Simulation summary

Pt4Ni2CuAgAl8 (space group Imm2)
functional: DFT-PBE
ρ_calc: 9.433 g/cc
average nearest-neighbor distance: 2.584 Å
lattice parameter a: 6.056 Å
unit cell dimension b: 6.140 Å
lattice parameter c: 12.17 Å
mean interatomic distance between copper and its 14 nearest neighbouring atoms: 2.832 Å

In2CO (space group P3m1), nitrogen at the oxygen position, 1 out of 9
functional: MACE-MPA-0 (machine-learned potential)
substitutional energy: 2.9 eV

In4TeSe2S (space group P3m1)
functional: PBE+D3(BJ)
lattice parameter a: 4.072 Å
lattice parameter c: 16.64 Å

Sn3GeO8 (space group Immm), neutral Ge-on-Sn antisite (site 2 of 2), 24-atom cell, from the pure elements
functional: PBE+D3
formation energy: 0.6 eV

orthorhombic FeS2, (010) slab, 10.8 Å thin film
functional: hybrid DFT (HSE06)
remark: doubtful
calculated Eg: 1.4 eV

GaB5Sb3As3 (space group Cm)
functional: DFT-PBEsol
electronic DOS in a window of about ±0.4 eV centered on the Fermi energy: 0.073 states/eV per atom

In4Sb3P (space group P-43m)
functional: revPBE+D3(BJ)
remark: doubtful
shear sound speed (polycrystalline): 1.735 km/s
elastic-constant Debye temperature TD: 182.0 K

InGaNAs (space group P3m1), (11-20) slab, 7.5 Å thin film
functional: DFT (r2SCAN)
electron affinity: 4.4 eV